{"formula": "YAsTe", "sg": "Pnma", "xc": "r2SCAN", "lightest principal electron mass [m_0]": 0.19, "largest principal value of the conduction-band effective mass tensor [m_0]": 0.26, "electron DOS mass [m_0]": 0.34, "energy separation to the next conduction band at the CBM [eV]": 0.00, "smallest vertical gap to the next band up among states near the conduction band edge [eV]": 0.00, "splitting between the spin-up and spin-down conduction band minima [eV]": 0.00}
{"formula": "BaSiP2", "sg": "C2/c", "xc": "a calculation of effective masses (r2SCAN on HSE06's structure, without spin-orbit coupling)", "lightest principal electron mass [m_0]": 0.32, "largest principal value of the conduction-band effective mass tensor [m_0]": 0.90, "electron DOS mass [m_0]": 0.44, "energy separation to the next conduction band at the CBM [eV]": 0.72, "smallest vertical gap to the next band up among states near the conduction band edge [eV]": 0.28, "splitting between the spin-up and spin-down conduction band minima [eV]": 0.00}
{"formula": "ZnIn2SnP4", "sg": "I-4", "xc": "r2SCAN", "lightest principal electron mass [m_0]": 0.10, "largest principal value of the conduction-band effective mass tensor [m_0]": 0.10, "energy separation to the next conduction band at the CBM [eV]": 0.74, "smallest vertical gap to the next band up among states near the conduction band edge [eV]": 0.69, "splitting between the spin-up and spin-down conduction band minima [eV]": 0.00, "smallest principal effective mass of holes [m_0]": 0.44}